Calculated properties

Task: estimate the DFT (r2SCAN) result for copper gallium oxide (CuGa5O8) (space group F-43m, cubic).
Answer: V/N 10.3 A^3/atom

Q: What does DFT (r2SCAN) give for MgSc2Ru (space group P4/mmm)?
A: The D_calc is 4.429 g/cm3, the average nearest-neighbor distance ⟨dNN⟩ is 2.877 angstrom, the unit-cell parameter a is 3.252 angstrom, the unit-cell edge length c is 7.633 angstrom and the mean distance d_avg of the 12 nearest atoms from the Ru site is 2.919 angstrom.

Task: estimate the hybrid DFT (HSE06) result for calcium bismuth hafnium oxide (CaBi2HfO6) (space group R3, rhombohedral) (biaxially strained by -1.2% in the (0001) plane).
Answer: unit-cell parameter a 5.859 angstrom, unit-cell edge length c 15.12 angstrom, D_calc 8.118 g/cm3, average nearest-neighbor distance ⟨dNN⟩ 2.139 angstrom, d_min(Bi–first shell) 2.196 angstrom and longest Bi bond length in the first coordination shell 2.654 angstrom

Task: estimate the SevenNet-0 (machine-learned potential) result for beta-Co2As2O7 (remark: without LO-TO splitting).
Answer: top zone-centre optical mode 827 cm^-1

Q: What does rVV10 give for BiSbTe2S (space group P2/m, monoclinic)?
A: The wavenumber of the lowest-lying optical phonon at the Brillouin zone centre (negative if imaginary) is 37.61 cm^-1.

Q: What does DFT (LDA) give for MnGa4 intermetallic (space group Im-3m, cubic) (biaxially strained by -1% in the (001) plane)?
A: The total magnetic moment per atom is 0.00 μB/atom.

Task: estimate the DFT (LDA) result for RbCu4P3 (space group R-3m).
Answer: V/N 16.9 A^3/atom

Task: estimate the DFT-PBEsol result for RuPt (space group P4/mmm) (remark: doubtful).
Answer: ΔH_mix from the Fm-3m end members Pt and Ru 13.32 meV per atom

Q: What does DFT-PBEsol give for ordered Rb0.5K0.5Sr0.75Ca0.25Bi (space group Fmm2, orthorhombic) (in the unit cell of Rb2K2Sr3CaSb4) (remark: doubtful)?
A: The average ε∞ is 7.096 and the orientationally averaged refractive index in the long-wavelength limit is 2.664.

Task: estimate the DFT (r2SCAN) result for bismuth tin oxide (Bi12SnO20) (space group I23, cubic) (uniaxial strain ε = -3.6% along [111]).
Answer: wavenumber of the lowest-lying optical phonon at the Brillouin zone centre (negative if imaginary) 44.21 cm^-1

Q: What does DFT-PBEsol give for RbMgP3O6 (space group R3, rhombohedral)?
A: The wavenumber of the lowest-lying optical phonon at the Brillouin zone centre (negative if imaginary) is 72.92 cm^-1, the average ε∞ is 3.007, the orientationally averaged refractive index in the long-wavelength limit is 1.734 and the signed birefringence (nε − nω) is 0.086.

Task: estimate the r2SCAN+D3(BJ) result for Mg2Al2S2Se3 (space group P-3m1, trigonal).
Answer: formation enthalpy -1.36 eV atom⁻¹